Within r²SCAN+rVV10 with independent particles and G0W0's gap, at long wavelengths, CdOHCl in P63mc, No. 186 (gap: G0W0, wavelength: 589, thickness: 500) is found to have a n(0) (IPA) of 1.78 and a long-wavelength birefringence in the independent-particle approximation of 0.011.

Ba2Sr2Ni8V8O31F in P1 (gap: own, wavelength: 800, thickness: 500) was studied in r²SCAN+U with independent particles and r²SCAN+U's gap, at long wavelengths, where its n(0) (IPA) equals 2.24 and its long-wavelength birefringence in the independent-particle approximation equals 0.073.

Zn11Na2S12 in P-4m2, No. 115 (gap: HSE06, wavelength: 589, thickness: 500) was studied in r²SCAN+rVV10 with independent particles and HSE06's gap, at long wavelengths, where its n(0) (IPA) equals 2.26 and its long-wavelength birefringence in the independent-particle approximation equals 0.001.

Within r²SCAN with independent particles and HSEsol's gap, at long wavelengths, Sn12Al23AgTe12 in P1, No. 1 (gap: own, wavelength: 1550, thickness: 500) is found to have a n(0) (IPA) of 3.46 and a long-wavelength birefringence in the independent-particle approximation of 0.155.

Within r²SCAN with independent particles and HSE06's gap, at long wavelengths, Al3BaLiN4 in P42/m, No. 84 (gap: HSE06, wavelength: 589, thickness: 500) is found to have a n(0) (IPA) of 2.16 and a long-wavelength birefringence in the independent-particle approximation of 0.053.

Within r²SCAN with independent particles and HSE06's gap, at long wavelengths, Ti16Ge8O47Te in P1 (gap: HSE06, wavelength: 589, thickness: 500) is found to have a n(0) (IPA) of 1.73 and a long-wavelength birefringence in the independent-particle approximation of 0.035.

Within r²SCAN with independent particles and HSE06's gap, at long wavelengths, VHgAgO4 in C2/c, No. 15 (gap: HSE06, wavelength: 352, thickness: 500) is found to have a n(0) (IPA) of 2.20 and a long-wavelength birefringence in the independent-particle approximation of 0.148.

Rb2Si4O9 in P63/m, No. 176 (gap: G0W0, wavelength: 193, thickness: 500) was studied in r²SCAN with independent particles and G0W0's gap, at long wavelengths, where its n(0) (IPA) equals 1.57 and its long-wavelength birefringence in the independent-particle approximation equals 0.018.

Ga4Gd12O23 in Pm, No. 6 (gap: HSE06, wavelength: 589, thickness: 500) was studied in r²SCAN with independent particles and HSE06's gap, at long wavelengths, where its n(0) (IPA) equals 2.04 and its long-wavelength birefringence in the independent-particle approximation equals 0.025.

TiFe8O14 in R3, No. 146 (gap: own, wavelength: 589, thickness: 500) was studied in r²SCAN+U with independent particles and r²SCAN+U's gap, at long wavelengths, where its n(0) (IPA) equals 2.51 and its long-wavelength birefringence in the independent-particle approximation equals 0.103.

Ba3Si4Se in Pnma (gap: HSE06, wavelength: 589, thickness: 500) was studied in r²SCAN with independent particles and HSE06's gap, at long wavelengths, where its n(0) (IPA) equals 2.96 and its long-wavelength birefringence in the independent-particle approximation equals 0.054.

Within r²SCAN with independent particles and HSE06's gap, at long wavelengths, LuBa2Si2O2S4F3 in P4/mmm, No. 123 (gap: HSE06, wavelength: 589, thickness: 500) is found to have a n(0) (IPA) of 1.82 and a long-wavelength birefringence in the independent-particle approximation of 0.017.